Computed values

## ordered Hf1.5Zr0.5Sn (space group P-4m2), -0.5% isotropic strain within the (001) plane
PBEsol results
volume per atom: 21.7 Å3/atom

## Ag4SrBa3Se6 (space group Cm), -1.5% isotropic strain within the (100) plane
r2SCAN results
total energy per atom referenced to zero strain: 3.357 meV per atom
direction-averaged in-plane stress σ_ip (positive for tension): -1.318 GPa